{"compound": "RaI₂Br₂", "space_group": "#1", "method": "PBEsol", "remark": "doubtful: the cell and its end members may not have kept one structure", "energy relative to the composition-weighted average of RaI₄ and RaBr₄ in their P1̄ forms [meV/atom]": -6.016}